DFT results

Task: estimate the DFT (PBE) result for B1 C1 Cr3 (space group Cmcm).
Answer: formation energy -0.24 eV/atom

Q: What does r2SCAN meta-GGA give for As3 Li7 Pt2 (space group Imm2)?
A: The formation energy is -0.69 eV/atom.

Task: estimate the r2SCAN meta-GGA result for Cs3AcF6 (space group R-3).
Answer: formation energy -3.50 eV/atom

Task: estimate the r2SCAN+U result for WOCl2 (space group P42/mnm).
Answer: formation energy -1.36 eV/atom
In experiments on WOCl2 (phase not stated), the formation enthalpy is -648 kJ/mol (298 K).

Task: estimate the r2SCAN meta-GGA result for Ga1 H6 Li1 Sr1 (space group F-43m).
Answer: formation energy -0.27 eV/atom

Task: estimate the r2SCAN+rVV10 result for Bi2 Ca1 Mn2 (space group P-3m1).
Answer: formation energy -0.41 eV/atom

Q: What does r2SCAN meta-GGA give for Na4ReO4N (space group I4)?
A: The formation energy is -1.64 eV/atom.

Q: What does r2SCAN meta-GGA give for B1 Lu3 Mo1 O9 (space group P63)?
A: The formation energy is -3.20 eV/atom.